Ti4Nb4C5 (space group Cm, No. 8) was studied in PBEsol, where its lattice constant a equals 10.56 Å, its cell length b equals 6.150 Å, its lattice parameter c equals 6.114 Å, its mass density equals 6.348 g/cm³, its mean nearest-neighbour (NN) spacing equals 2.122 Å and its angle β between the conventional lattice vectors a and c equals 124.8 degrees.